Calculated properties

crystal  symmetry  theory  result
manganese(II) hydrogen sulfate  P2$_{1}$/c  r2SCAN+U  average Mn Bader charge 1.67 e; average H Bader charge 0.66 e; average S Bader charge 4.08 e; average O Bader charge -1.39 e
Na$_{4}$Sc$_{3}$PaTe$_{8}$  R-3m  r2SCAN+rVV10  Fermi-level DOS including spin-orbit effects 0.52 per eV per atom
MgIn$_{2}$VF$_{6}$  Fm-3m  r2SCAN+U  spin splitting between the valence band edges 1.36 eV; CBM offset between the two spin channels 0.11 eV
La$_{2}$Ni$_{7}$Al$_{3}$  P2/m  r²SCAN  average volume of lanthanum atoms by Bader partitioning 20.1 Å^3; average volume of nickel atoms by Bader partitioning 16.2 Å^3; average volume of aluminum atoms by Bader partitioning 9.8 Å^3